Computed values

Si at the (101̄3)[12̄10] symmetric tilt grain boundary in hcp Ru, substitutional at Ru site, 4.5 solute atoms/nm²; LAK + Landauer transport (remark: the same calculation in r2SCAN missed its lab check on pure metals' clean boundaries; may not be converged); specific resistance added to the clean boundary's 0.344 fΩ m²; specific resistance 0.662 fΩ m²; mean electron reflection probability 53.9 %; Landauer conductance per area 0.8143 ×10¹⁵ S/m²
solid Zr2(C8H13O3)2(OiPr)6 (C8H13O3 has SMILES CC([O-])=CC(=O)OC(C)(C)C), molecular crystal, space group P-1, 2 formula units per primitive cell; rev-vdW-DF2; density 1.302 g/cm³; lowest optical phonon wavenumber at Γ 10 cm-1
amorphous Ta₂O₅ with 4.7 OH groups/nm², C atom (in C6H18N3Ti; bonded to 3 H and N; one of 6 alike) of the adsorbed product of the step O-H* + Ti(NMe2)4 → O-Ti(NMe2)3* + HNMe2, θ = 0.79 nm⁻²; r²SCAN ΔSCF on r²SCAN+rVV10 geometries (remark: not checked against measurements; one small patch, and a learned potential made the glass; the surface is metastable, as it has a lower form; the product may have lower forms); core-level C 1s binding-energy shift (relative to C bonded to 3 H and N in gaseous Ti(NMe2)4) -0.85 eV; initial-state part of the C 1s shift (relative to C bonded to 3 H and N in gaseous Ti(NMe2)4) 0.11 eV; final-state (screening) part of the C 1s shift (relative to C bonded to 3 H and N in gaseous Ti(NMe2)4) -0.96 eV
Mo(110)-supported Mo4 cluster, lowest-lying isomer found, unreacted with the support; PBEsol (remark: the same calculation in r2SCAN+rVV10 missed its lab check); binding energy per atom against isolated adatoms (positive if bound) 0.46 eV; energy to detach one atom as an isolated adatom 0.90 eV; energy per atom relative to the bulk metal 0.73 eV; binding energy per atom against free atoms (positive if bound) 6.39 eV; energy to split into adsorbed clusters of 2 and 2 atoms 0.91 eV
hydrogen interstitial (H_i) in a-In-Ga-Zn-O with In:Ga:Zn = 1:3:2, 168-atom supercell, sample 6; r²SCAN + transition-state theory (remark: a learned potential made the glass; the activation energy is too high, to judge by measurements); log10 of the defect's diffusivity in cm²/s (charge +1, at 100 °C) -16.2; log10 of the defect's diffusivity in cm²/s (charge +1, at 200 °C) -12.9; log10 of the defect's diffusivity in cm²/s (charge +1, at 300 °C) -10.7; log10 of the defect's diffusivity in cm²/s (charge +1, at 400 °C) -9.2
Cu2O (Pn-3m), B on Cu's site; HSE06 (remark: spin-orbit coupling matters here, and is left out); transition level above valence band (+1/0) 0.49 eV; transition level below conduction band (+1/0) 1.54 eV
aqueous reaction in which water, with the help of ethane-1,2-diamine, splits the Si–O bond of Si(OSiH₃)₂(CH₃)–OSiH₃ (a cluster model of a low-dielectric-constant organosilicate), extra explicit waters: 3, etchant: 1 M, mechanism: associative; PBE0-D3(BJ)/SMD//B3LYP-D4 (remark: this method missed its lab check); Gibbs energy barrier at 25 °C (largest rise from the reactants or any minimum reached first) 63.1 kJ/mol; log10 of the Eyring rate per bond in s⁻¹ (25 °C, 1 mol/L of etchant) 1.7
amorphous InGaZnO4 (cooled at 3 K/ps), In atom (with a share of the trapped electrons; neighbours O at 2.14, 2.19, 2.26 and 2.43 Å; nearest metal Ga at 2.67 Å; 2.54 Å from the defect) at interstitial H (charge -1; as a hydroxyl; nearest metals Ga at 2.4 Å, In at 2.5 Å, Zn at 2.6 Å, In at 2.6 Å and Ga at 3.5 Å); LAK on r²SCAN geometries (remark: such values missed their lab check, which had only other elements; a learned potential made the glass; metals trap two of the electrons, and in HSE06 such forms are almost never as stable as charge +1; includes a lasting rearrangement of the glass); quadrupole coupling C_Q of ¹¹⁵In -361 MHz; field-gradient asymmetry η 0.51
polar Pca2₁ HfO₂ with cation-site fractions of 12.5% Y and 12.5% Ta, fully relaxed, single Hf₂₄Y₄Ta₄O₆₄ SQS; LDA (remark: not checked against measurements); mean optical permittivity 5.22
Σ43 (761)[-111] symmetric tilt grain boundary in fcc Ir; PBEsol + Landauer transport (remark: the same calculation in r2SCAN missed its lab check); specific resistance 0.420 fΩ m²; mean electron reflection probability 46.0 %; Landauer conductance per area 1.096 ×10¹⁵ S/m²
H/Si(100)-(2×1) at 1 ML coverage (one H on each dimerized Si), band of the symmetric C-H stretch of CH3 bonded to Si (3 modes per cell) at the reacting site after the step Si-H* + SiMe3(NMe2) → Si-SiMe3* + HNMe2, cell area 1.2 nm²; r²SCAN+rVV10 (remark: the product may have lower forms); mean length of the stretching bonds 1.094 Å; Cartesian force constant between the bond's two atoms (along the bond) 30.0 eV/Å²
*CH₂CHCH₂ + *O → *CH₂CCH₂ + *OH on Cu(111); optB88-vdW//rev-vdW-DF2 (remark: the same calculation in rev-vdW-DF2 missed its lab check); activation barrier from the separately adsorbed reactants 1.19 eV
alpha-quartz SiO2 (P3221), As on Si's site next to F on O's site, in its lowest form at each charge; r2SCAN (remark: the pair may not be bound; not checked against measurements); relaxation volume (charge +2, Fermi level at the valence band top) -12.8 Å³; relaxation volume (charge +2, Fermi level at the conduction band bottom) 17.0 Å³; slope of the formation energy with tensile biaxial strain in the (001) plane (charge +2, Fermi level at the valence band top) 71 meV/%; slope of the formation energy with tensile strain under uniaxial stress along [100] (charge +2, Fermi level at the valence band top, minimum over orientations) -21 meV/%; slope of the formation energy with tensile strain under uniaxial stress along [100] (charge +2, Fermi level at the valence band top, maximum over orientations) 76 meV/%
a-HfO₂/a-InGaZnO₄ interface with a nearby oxygen vacancy, 0.7 Å into the amorphous HfO2 from interface 2, total charge +1, reaction: H in the O vacancy → the vacancy + H on a nearby anion; r2SCAN (remark: one path at one site in one model; only H's modes are counted; not checked against measurements); zero-point correction to the forward barrier (with hydrogen) -0.060 eV; zero-point correction to the forward barrier (with deuterium) -0.043 eV; zero-point correction to the reverse barrier (with hydrogen) -0.162 eV; zero-point correction to the reverse barrier (with deuterium) -0.115 eV; zero-point correction to the reaction energy (with hydrogen) 0.102 eV; zero-point correction to the reaction energy (with deuterium) 0.072 eV
Ruddlesden-Popper Ba2ZrO4, stress-free, space group P42/ncm, the ideal Ruddlesden-Popper cell's axes a ≤ b; PBEsol (remark: the same calculation in r2SCAN+rVV10 missed its lab check; functionals give different space groups); soft-mode frequency along a 95 cm-1; soft-mode frequency along b 95 cm-1; soft-mode frequency along c 153 cm-1; soft-mode share of the ionic permittivity along a 0.56; soft-mode share of the ionic permittivity along b 0.56; soft-mode share of the ionic permittivity along c 0.48
NbHCl₄···AlH₂Cl product complex formed by gas-phase ligand exchange between NbCl₅ and AlH₃, singlet state; ωB97X-D3(BJ); entropy at 298 K and 1 bar relative to the separated reactants -132.5 J/(mol K); Nb-Al distance (additional bond between the two reactants) 3.02 Å; Nb-Al Mayer bond order (additional bond between the two reactants) 0.27; Nb-H distance (additional bond between the two reactants) 1.86 Å; Nb-H Mayer bond order (additional bond between the two reactants) 0.52; Cl-Al distance (additional bond between the two reactants) 2.23 Å